Relaxed structures from a DFT study of interstitial Ta at the 90° Shockley partial in Si (Fd-3m)

They can include metastable forms and reference structures, such as a clean host or a free molecule. Learned potentials proposed many of the starting structures, and made any amorphous part.

The defect in the dipole's cell (Si576Ta, charge +2, net moment 3 μB), relaxed in r2SCAN:
577
Lattice="18.8433 -18.9121 -0.0004 21.0148 18.9121 -0.0003 0 0 15.3992" pbc="T T T"
Si 23.083 -12.993 0.046
Si 18.675 -12.202 0.043
Si 25.256 -12.159 0.036
Si 11.936 -9.842 0.034
Si 18.639 -9.843 -0.001
Si 14.175 -9.044 0.002
Si 9.709 -5.782 0.049
Si 30.731 5.807 0.042
Si 28.5 9.866 0.031
Si 15.168 12.17 0.033
Si 21.752 12.215 0.042
Si 17.34 13.003 0.043
Si 23.966 13.003 0.047
Si 21.008 -16.152 0.107
Si 16.56 -15.347 0.098
Si 16.46 -12.988 0.051
Si 7.478 -6.648 0.053
Si 9.696 -3.367 0.07
Si 31.779 -2.89 0.124
Si 5.068 -2.746 0.112
Si 35.363 2.758 0.112
Si 8.647 2.898 0.129
Si 30.761 3.393 0.071
Si 4.341 3.567 0.105
Si 32.962 6.672 0.054
Si 17.243 15.355 0.102
Si 23.871 15.363 0.097
Si 19.419 16.163 0.106
Si 37.948 -0.392 0.198
Si 2.481 0.403 0.2
Si 4.739 -0.391 0.266
Si 35.691 0.403 0.262
Si 31.343 -0.611 0.527
Si 9.089 0.62 0.535
Si 29.073 -0.634 1.408
Si 11.359 0.63 1.423
Si 15.736 -0.397 1.686
Si 22.397 -0.401 1.74
Si 17.999 0.391 1.744
Si 24.662 0.377 1.693
Si 27.336 3.443 1.725
Si 26.368 -5.929 1.838
Si 26.43 -3.591 1.795
Si 13.147 -3.471 1.823
Si 19.891 -3.549 1.822
Si 28.646 -2.91 1.779
Si 15.447 -2.742 1.816
Si 22.128 -2.749 1.809
Si 18.272 2.74 1.809
Si 24.946 2.719 1.769
Si 11.774 2.911 1.782
Si 13.989 3.598 1.798
Si 20.507 3.56 1.798
Si 14.05 5.936 1.838
Si 27.385 5.899 1.834
Si 22.852 6.704 1.848
Si 15.297 -9.837 1.931
Si 21.947 -9.846 1.917
Si 28.519 -9.797 1.861
Si 17.529 -9.056 1.919
Si 24.142 -9.041 1.905
Si 30.738 -6.787 1.855
Si 17.557 -6.694 1.875
Si 24.163 -6.697 1.861
Si 13.089 -5.85 1.88
Si 19.79 -5.906 1.864
Si 20.617 5.916 1.86
Si 16.255 6.707 1.86
Si 9.685 6.799 1.858
Si 16.278 9.05 1.903
Si 22.888 9.069 1.916
Si 11.902 9.809 1.861
Si 18.473 9.858 1.913
Si 25.115 9.86 1.905
Si 17.698 -16.142 2.03
Si 19.895 -15.349 2.024
Si 13.1 -13.014 1.984
Si 19.788 -12.994 1.974
Si 15.326 -12.207 1.971
Si 21.985 -12.2 1.965
Si 10.828 -9.015 1.961
Si 10.831 -6.612 1.962
Si 32.916 -5.982 1.964
Si 6.321 -5.881 1.983
Si 32.86 -3.65 2.037
Si 6.245 -3.508 2.025
Si 34.989 -2.759 2.037
Si 8.467 -2.646 2.032
Si 31.972 2.654 2.033
Si 5.438 2.769 2.041
Si 34.191 3.528 2.025
Si 7.567 3.661 2.042
Si 7.507 5.992 1.967
Si 29.634 6.648 1.968
Si 29.623 9.051 1.955
Si 18.439 12.211 1.962
Si 25.106 12.234 1.969
Si 20.636 13.006 1.972
Si 20.534 15.362 2.023
Si 22.731 16.154 2.03
Si 1.411 -0.398 2.119
Si 39.017 0.411 2.117
Si 34.627 -0.412 2.211
Si 5.805 0.422 2.215
Si 8.086 -0.309 2.395
Si 32.345 0.317 2.389
Si 12.371 -0.302 3.418
Si 28.043 0.291 3.393
Si 25.754 -0.412 3.581
Si 14.666 0.407 3.588
Si 29.653 -3.75 3.73
Si 16.544 -3.543 3.747
Si 23.197 -3.537 3.738
Si 18.804 -2.763 3.743
Si 25.42 -2.753 3.713
Si 12.026 -2.643 3.741
Si 19.058 -0.413 3.678
Si 21.319 0.369 3.675
Si 28.452 2.616 3.738
Si 14.993 2.75 3.715
Si 21.518 2.724 3.742
Si 17.215 3.543 3.738
Si 10.773 3.759 3.733
Si 18.64 -9.842 3.849
Si 25.225 -9.826 3.835
Si 20.854 -9.051 3.837
Si 27.421 -9.05 3.788
Si 14.198 -6.665 3.81
Si 20.882 -6.693 3.794
Si 27.424 -6.73 3.768
Si 29.643 -6.055 3.769
Si 16.452 -5.905 3.795
Si 23.098 -5.893 3.782
Si 23.765 3.512 3.75
Ta 26.17 4.293 3.768
Si 17.319 5.899 3.78
Si 23.92 5.938 3.794
Si 10.778 6.064 3.771
Si 12.996 6.742 3.768
Si 19.532 6.706 3.791
Si 26.242 6.796 3.808
Si 13 9.061 3.788
Si 19.564 9.064 3.834
Si 15.196 9.837 3.833
Si 21.779 9.856 3.846
Si 16.562 -15.347 3.947
Si 16.46 -12.988 3.902
Si 23.083 -12.992 3.896
Si 18.675 -12.202 3.893
Si 25.256 -12.159 3.886
Si 11.937 -9.841 3.886
Si 14.176 -9.045 3.853
Si 7.479 -6.637 3.906
Si 9.713 -5.779 3.9
Si 9.696 -3.364 3.921
Si 30.757 3.398 3.925
Si 30.743 5.805 3.899
Si 32.97 6.674 3.905
Si 26.256 9.16 3.851
Si 28.525 9.875 3.886
Si 15.168 12.171 3.884
Si 21.751 12.217 3.891
Si 17.341 13.004 3.893
Si 23.966 13.003 3.901
Si 23.871 15.363 3.947
Si 21.008 -16.152 3.957
Si 31.779 -2.889 3.975
Si 5.068 -2.746 3.963
Si 37.948 -0.392 4.048
Si 2.482 0.403 4.05
Si 35.367 2.758 3.962
Si 8.647 2.898 3.979
Si 4.341 3.567 3.955
Si 17.243 15.355 3.952
Si 19.419 16.163 3.956
Si 4.739 -0.39 4.116
Si 35.691 0.403 4.113
Si 31.342 -0.609 4.378
Si 9.09 0.62 4.385
Si 29.07 -0.619 5.257
Si 11.359 0.63 5.273
Si 15.737 -0.397 5.538
Si 24.658 0.377 5.518
Si 26.431 -3.588 5.648
Si 28.645 -2.901 5.626
Si 22.395 -0.404 5.599
Si 17.999 0.391 5.601
Si 11.775 2.912 5.632
Si 13.989 3.598 5.648
Si 28.519 -9.797 5.711
Si 30.738 -6.787 5.705
Si 17.557 -6.694 5.725
Si 24.163 -6.696 5.712
Si 13.088 -5.851 5.731
Si 19.79 -5.907 5.714
Si 26.369 -5.927 5.688
Si 13.147 -3.471 5.674
Si 19.891 -3.549 5.673
Si 22.127 -2.751 5.66
Si 15.447 -2.742 5.667
Si 18.272 2.741 5.66
Si 24.95 2.707 5.717
Si 20.507 3.56 5.693
Si 14.05 5.936 5.688
Si 20.62 5.917 5.713
Si 16.255 6.707 5.711
Si 22.854 6.709 5.747
Si 9.685 6.799 5.707
Si 11.902 9.809 5.711
Si 13.102 -13.013 5.838
Si 19.788 -12.994 5.824
Si 15.327 -12.206 5.822
Si 21.986 -12.199 5.815
Si 15.298 -9.836 5.782
Si 21.947 -9.845 5.767
Si 17.529 -9.056 5.769
Si 10.826 -9.016 5.813
Si 24.143 -9.04 5.755
Si 10.83 -6.612 5.814
Si 32.916 -5.981 5.814
Si 6.321 -5.88 5.838
Si 27.337 3.428 5.779
Si 27.371 5.902 5.765
Si 7.507 5.992 5.817
Si 29.63 6.642 5.807
Si 29.62 9.047 5.818
Si 16.278 9.05 5.753
Si 22.888 9.074 5.767
Si 18.473 9.858 5.765
Si 25.116 9.862 5.805
Si 18.44 12.212 5.812
Si 25.106 12.236 5.823
Si 20.637 13.006 5.823
Si 17.698 -16.142 5.88
Si 19.895 -15.349 5.874
Si 32.859 -3.649 5.888
Si 6.246 -3.507 5.875
Si 34.989 -2.759 5.887
Si 8.467 -2.645 5.883
Si 31.977 2.655 5.884
Si 5.439 2.769 5.89
Si 34.195 3.528 5.873
Si 7.567 3.661 5.891
Si 20.534 15.362 5.873
Si 22.731 16.154 5.881
Si 1.411 -0.398 5.968
Si 39.018 0.411 5.967
Si 34.627 -0.412 6.062
Si 5.806 0.423 6.065
Si 8.086 -0.308 6.245
Si 32.345 0.318 6.239
Si 28.04 0.294 7.249
Si 12.371 -0.303 7.268
Si 25.742 -0.396 7.433
Si 14.665 0.406 7.438
Si 19.075 -0.404 7.53
Si 21.331 0.402 7.531
Si 27.421 -9.049 7.638
Si 20.883 -6.693 7.644
Si 27.424 -6.729 7.617
Si 29.643 -6.051 7.617
Si 16.453 -5.902 7.645
Si 23.098 -5.891 7.632
Si 29.651 -3.745 7.578
Si 16.548 -3.54 7.598
Si 23.197 -3.535 7.589
Si 18.81 -2.755 7.594
Si 25.418 -2.743 7.561
Si 12.025 -2.644 7.591
Si 14.993 2.749 7.564
Si 21.598 2.752 7.601
Si 17.215 3.542 7.591
Si 23.853 3.561 7.616
Si 10.773 3.76 7.583
Si 17.319 5.898 7.63
Si 10.778 6.065 7.621
Si 12.997 6.742 7.618
Si 19.532 6.705 7.646
Si 13 9.062 7.638
Si 23.084 -12.992 7.746
Si 18.676 -12.202 7.743
Si 25.256 -12.159 7.736
Si 11.936 -9.842 7.738
Si 18.64 -9.842 7.699
Si 25.226 -9.825 7.685
Si 20.855 -9.051 7.687
Si 14.175 -9.044 7.703
Si 14.199 -6.664 7.66
Si 28.457 2.617 7.671
Si 23.966 5.917 7.655
Si 26.212 6.687 7.671
Si 19.566 9.063 7.685
Si 26.261 9.069 7.709
Si 15.196 9.837 7.683
Si 21.779 9.857 7.701
Si 28.5 9.866 7.74
Si 15.169 12.17 7.733
Si 21.752 12.217 7.741
Si 17.341 13.003 7.743
Si 21.009 -16.151 7.807
Si 16.561 -15.347 7.797
Si 16.461 -12.988 7.753
Si 7.478 -6.647 7.757
Si 9.709 -5.782 7.751
Si 9.696 -3.366 7.771
Si 31.778 -2.885 7.825
Si 5.068 -2.745 7.814
Si 35.366 2.758 7.813
Si 8.647 2.899 7.829
Si 30.772 3.395 7.778
Si 4.342 3.568 7.805
Si 30.732 5.807 7.756
Si 32.963 6.673 7.755
Si 23.966 13.004 7.756
Si 17.244 15.355 7.802
Si 23.871 15.364 7.798
Si 19.42 16.163 7.806
Si 37.948 -0.392 7.898
Si 2.482 0.404 7.9
Si 4.739 -0.39 7.966
Si 35.691 0.403 7.963
Si 31.335 -0.607 8.228
Si 9.089 0.621 8.236
Si 29.063 -0.619 9.116
Si 11.359 0.63 9.123
Si 15.739 -0.396 9.387
Si 22.408 -0.392 9.448
Si 18.001 0.394 9.448
Si 24.668 0.402 9.384
Si 26.368 -5.924 9.536
Si 26.429 -3.584 9.496
Si 13.147 -3.471 9.524
Si 19.896 -3.544 9.523
Si 28.644 -2.902 9.476
Si 15.447 -2.741 9.517
Si 22.132 -2.74 9.51
Si 18.279 2.742 9.51
Si 24.968 2.745 9.521
Si 11.775 2.912 9.482
Si 27.261 3.494 9.54
Si 13.989 3.598 9.498
Si 20.513 3.553 9.526
Si 14.051 5.936 9.538
Si 15.298 -9.836 9.632
Si 21.947 -9.845 9.617
Si 28.519 -9.796 9.561
Si 17.529 -9.054 9.619
Si 24.143 -9.039 9.605
Si 30.738 -6.785 9.554
Si 17.559 -6.692 9.575
Si 24.163 -6.695 9.562
Si 13.087 -5.851 9.581
Si 19.792 -5.903 9.564
Si 20.625 5.911 9.562
Si 27.348 5.872 9.582
Si 16.256 6.706 9.561
Si 22.855 6.708 9.58
Si 9.685 6.8 9.557
Si 16.279 9.05 9.602
Si 22.896 9.07 9.618
Si 11.902 9.81 9.56
Si 18.473 9.858 9.616
Si 25.126 9.855 9.635
Si 17.698 -16.142 9.73
Si 19.895 -15.349 9.724
Si 13.099 -13.012 9.687
Si 19.788 -12.993 9.674
Si 15.325 -12.206 9.671
Si 21.986 -12.199 9.665
Si 10.82 -9.018 9.663
Si 10.83 -6.615 9.664
Si 32.916 -5.981 9.663
Si 6.32 -5.881 9.687
Si 32.859 -3.649 9.737
Si 6.246 -3.509 9.725
Si 34.989 -2.759 9.737
Si 8.467 -2.645 9.732
Si 31.979 2.658 9.744
Si 5.439 2.769 9.74
Si 34.195 3.529 9.726
Si 7.567 3.662 9.741
Si 7.507 5.993 9.667
Si 29.603 6.639 9.664
Si 29.616 9.043 9.664
Si 18.44 12.211 9.662
Si 25.108 12.225 9.671
Si 20.637 13.006 9.673
Si 20.535 15.362 9.722
Si 22.732 16.154 9.731
Si 1.411 -0.398 9.818
Si 39.018 0.411 9.817
Si 34.625 -0.413 9.911
Si 5.806 0.423 9.915
Si 8.086 -0.309 10.095
Si 32.344 0.318 10.089
Si 12.371 -0.303 11.117
Si 28.042 0.311 11.11
Si 25.75 -0.399 11.282
Si 14.665 0.406 11.287
Si 29.651 -3.747 11.427
Si 16.549 -3.539 11.447
Si 23.199 -3.533 11.438
Si 18.81 -2.753 11.443
Si 25.42 -2.742 11.413
Si 12.025 -2.644 11.441
Si 19.077 -0.402 11.378
Si 21.331 0.407 11.376
Si 28.409 2.65 11.439
Si 14.994 2.749 11.415
Si 21.603 2.757 11.441
Si 17.215 3.541 11.438
Si 23.861 3.553 11.445
Si 10.773 3.76 11.433
Si 18.64 -9.842 11.548
Si 25.225 -9.825 11.534
Si 20.854 -9.05 11.537
Si 27.421 -9.047 11.488
Si 14.199 -6.665 11.509
Si 20.883 -6.692 11.493
Si 27.423 -6.726 11.467
Si 29.643 -6.052 11.466
Si 16.453 -5.902 11.494
Si 23.098 -5.89 11.481
Si 17.32 5.897 11.48
Si 23.97 5.914 11.492
Si 10.778 6.064 11.47
Si 12.997 6.742 11.467
Si 19.533 6.703 11.491
Si 26.222 6.684 11.506
Si 13 9.062 11.487
Si 19.568 9.061 11.534
Si 15.196 9.836 11.532
Si 21.781 9.857 11.546
Si 16.563 -15.347 11.647
Si 16.46 -12.988 11.602
Si 23.084 -12.992 11.596
Si 18.675 -12.201 11.593
Si 25.256 -12.158 11.586
Si 11.934 -9.844 11.586
Si 14.173 -9.045 11.552
Si 7.478 -6.649 11.605
Si 9.708 -5.782 11.6
Si 9.696 -3.367 11.62
Si 30.735 3.387 11.62
Si 30.726 5.801 11.598
Si 32.956 6.67 11.604
Si 26.258 9.064 11.55
Si 28.497 9.865 11.585
Si 15.169 12.17 11.582
Si 21.753 12.216 11.591
Si 17.341 13.003 11.593
Si 23.968 13.002 11.601
Si 23.872 15.362 11.647
Si 21.008 -16.151 11.657
Si 31.778 -2.888 11.674
Si 5.068 -2.746 11.663
Si 37.948 -0.393 11.748
Si 2.482 0.404 11.75
Si 35.368 2.758 11.663
Si 8.647 2.899 11.678
Si 4.341 3.568 11.655
Si 17.244 15.355 11.652
Si 19.42 16.162 11.656
Si 4.739 -0.39 11.816
Si 35.69 0.402 11.812
Si 31.34 -0.61 12.079
Si 9.089 0.621 12.085
Si 29.067 -0.628 12.955
Si 11.359 0.63 12.972
Si 15.739 -0.396 13.236
Si 24.667 0.401 13.23
Si 26.429 -3.585 13.346
Si 28.645 -2.907 13.328
Si 22.407 -0.392 13.292
Si 18.001 0.394 13.295
Si 11.774 2.911 13.332
Si 13.989 3.598 13.347
Si 28.519 -9.796 13.41
Si 30.738 -6.787 13.403
Si 17.559 -6.692 13.424
Si 24.163 -6.695 13.411
Si 13.087 -5.851 13.429
Si 19.791 -5.903 13.414
Si 26.368 -5.925 13.388
Si 13.147 -3.471 13.373
Si 19.896 -3.545 13.371
Si 15.447 -2.741 13.366
Si 22.131 -2.741 13.358
Si 18.279 2.742 13.358
Si 24.967 2.744 13.356
Si 27.261 3.492 13.354
Si 20.513 3.552 13.365
Si 14.05 5.936 13.388
Si 20.625 5.911 13.409
Si 27.347 5.87 13.419
Si 16.255 6.706 13.409
Si 22.855 6.708 13.413
Si 9.685 6.799 13.407
Si 11.902 9.809 13.409
Si 13.098 -13.013 13.533
Si 19.788 -12.994 13.523
Si 15.325 -12.206 13.521
Si 21.985 -12.199 13.514
Si 15.297 -9.836 13.481
Si 21.947 -9.845 13.467
Si 17.529 -9.055 13.468
Si 10.82 -9.019 13.511
Si 24.143 -9.039 13.454
Si 10.829 -6.615 13.512
Si 32.916 -5.982 13.513
Si 6.319 -5.881 13.534
Si 7.507 5.992 13.517
Si 29.603 6.638 13.509
Si 16.278 9.049 13.452
Si 29.616 9.042 13.508
Si 22.896 9.07 13.464
Si 18.473 9.857 13.463
Si 25.127 9.853 13.475
Si 18.44 12.211 13.511
Si 25.108 12.224 13.519
Si 20.637 13.005 13.522
Si 17.698 -16.142 13.58
Si 19.895 -15.349 13.574
Si 32.86 -3.651 13.586
Si 6.246 -3.509 13.574
Si 34.988 -2.759 13.586
Si 8.467 -2.645 13.581
Si 31.972 2.658 13.575
Si 5.439 2.769 13.59
Si 34.191 3.528 13.572
Si 7.567 3.661 13.591
Si 20.535 15.361 13.573
Si 22.731 16.154 13.579
Si 1.411 -0.398 13.668
Si 39.017 0.411 13.666
Si 34.625 -0.412 13.761
Si 5.806 0.423 13.764
Si 8.086 -0.309 13.945
Si 32.345 0.32 13.938
Si 12.37 -0.303 14.967
Si 28.04 0.279 14.955
Si 25.739 -0.402 15.13
Si 14.664 0.406 15.135
Si 19.075 -0.404 15.226
Si 21.33 0.402 15.221
Si 28.452 2.619 15.212
Si 27.421 -9.05 15.337
Si 20.882 -6.693 15.343
Si 27.424 -6.73 15.316
Si 29.644 -6.055 15.317
Si 16.453 -5.902 15.344
Si 23.097 -5.893 15.331
Si 29.653 -3.75 15.278
Si 16.548 -3.54 15.296
Si 23.196 -3.537 15.287
Si 18.809 -2.755 15.292
Si 25.417 -2.746 15.265
Si 12.024 -2.644 15.29
Si 14.993 2.749 15.264
Si 21.599 2.752 15.282
Si 17.215 3.541 15.284
Si 23.854 3.562 15.275
Si 10.772 3.759 15.283
Si 17.318 5.897 15.33
Si 23.966 5.917 15.329
Si 10.778 6.064 15.32
Si 12.996 6.742 15.317
Si 19.531 6.704 15.335
Si 26.215 6.683 15.339
Si 12.999 9.062 15.337
Si 25.225 -9.826 15.384
Si 20.854 -9.051 15.386
Si 14.199 -6.664 15.359
Si 19.565 9.062 15.383
Si 26.262 9.065 15.392
Si 15.196 9.836 15.382
Si 21.779 9.854 15.392
